Computed values

formula	space group	case	method	remark	result
baddeleyite-type hafnium oxide	-	F incorporated on the O sublattice next to In incorporated on the Hf sublattice, charge -2, on the O site with 3 Hf at 2.04 to 2.14 Å, atom: F with 3 Hf at 2.09 to 2.51 Å and 5 O at 2.25 to 2.54 Å, part of the defect	HSE06 ΔSCF on r2SCAN geometries	such values missed their lab check, which had only other elements	F 1s core-level shift with respect to F_O in the +1 charge state -2.43 eV
4H-SiC	P63mc	Be on Si's site next to F on C's site, 4H polytype, charge +1, on the C site with 4 Si at 1.89 Å and the Si site with 4 C at 1.89 to 1.90 Å, atom: F with 2 Si at 1.91 to 1.92 Å, part of the defect	HSE06 ΔSCF on r2SCAN geometries	such values missed their lab check, which had only other elements	F 1s core-level shift with respect to F_C in the +1 charge state 0.28 eV